Simulation summary

formula	space group	case	functional	remark	result
corundum-type gallium sesquioxide	-	-	r²SCAN	-	(∂Eg/∂T)_V at 300 K -0.57 meV/K; electron-phonon zero-point renormalization of the band gap (fixed lattice) -437 meV; electron-phonon renormalization of the band gap at 300 K (fixed lattice) -518 meV
InOBr (indium oxide bromide)	Pmmn, #59	at a temperature of 300 K	r²SCAN+rVV10	-	κ-weighted median phonon group velocity for transport along the most conductive direction 2.1 km/s; median lifetime of the phonons responsible for heat conduction along the easiest heat-flow direction 7.6 ps
Na4P2S6 (sodium hexathiohypodiphosphate)	C2/m, #12	-	r²SCAN	-	average vibrational frequency of the sodium atoms 148 cm⁻¹; average vibrational frequency of the phosphorus atoms 412 cm⁻¹; average vibrational frequency of the sulfur atoms 229 cm⁻¹
IrAsTe	P213	-	r²SCAN	without LO-TO splitting	highest phonon wavenumber at q = 0 (without LO–TO splitting) 250 cm⁻¹
Mn5SnO12	C2/m, #12	-	r²SCAN+U+rVV10	-	mean on-site force constant Φii of Mn 444 N/m; mean on-site force constant Φii of Sn 456 N/m; mean on-site force constant Φii of O 242 N/m
LaGaTiO5	C2/c	electrons	HSE06 with spin–orbit coupling	-	thermopower at 600 K for a doping level of 1e+18 cm⁻³ -729 μV K⁻¹; thermopower at 600 K for a doping level of 1e+19 cm⁻³ -531 μV K⁻¹; thermopower at 600 K for a doping level of 1e+20 cm⁻³ -341 μV K⁻¹; thermopower at 600 K for a doping level of 1e+21 cm⁻³ -183 μV K⁻¹
312 MAX phase Ti3SnC2	-	-	PBEsol with spin–orbit coupling	-	phonon energy ħω below which 50% of the resistivity ρ(77 K) arises 17 meV
Ba4O3	P-43m, #215	-	r²SCAN+rVV10	-	rms vibrational amplitude of barium along a single axis at T = 298 K 0.130 Å; rms vibrational amplitude of oxygen along a single axis at T = 298 K 0.148 Å
Ba(N3)Cl	P2_1/m, #11	holes	r²SCAN with spin–orbit coupling	The holes are so heavy that they may hop rather than move in bands, which the calculation assumes	(S²σ/τ)_max at T = 300 K 13 ×10¹⁰ W/(m K² s); (S²σ/τ)_max at T = 600 K 16 ×10¹⁰ W/(m K² s); (S²σ/τ)_max at T = 900 K 14 ×10¹⁰ W/(m K² s)
Sm2Cu(SO4)2(TeO3)2	P-1, #2	-	r²SCAN	without LO-TO splitting	highest phonon wavenumber at q = 0 (without LO–TO splitting) 1190 cm⁻¹
CaPtIrO6	P-31c, #163	at a temperature of 600 K	r²SCAN	-	a-axis lattice thermal conductivity of a single 100 nm grain 6.3 W/m·K; phonon thermal conductivity in the b direction inside one 100 nm grain 6.3 W/m·K; c-axis lattice thermal conductivity of a single 100 nm grain 1.7 W/m·K
CaSn5Te6	C2/m, #12	-	HSE06 with spin–orbit coupling	-	intrinsic Seebeck coefficient along the direction of highest electrical conductivity at 300 K 212 μV K⁻¹; intrinsic Seebeck coefficient along the direction of highest electrical conductivity at 600 K 95 μV K⁻¹; intrinsic Seebeck coefficient along the direction of highest electrical conductivity at 900 K 29 μV K⁻¹; Seebeck coefficient S of the undoped material at 300 K along the axis of second-highest conductivity 66 μV K⁻¹; Seebeck coefficient S of the undoped material at 600 K along the axis of second-highest conductivity 103 μV K⁻¹; Seebeck coefficient S of the undoped material at 900 K along the axis of second-highest conductivity 0 μV K⁻¹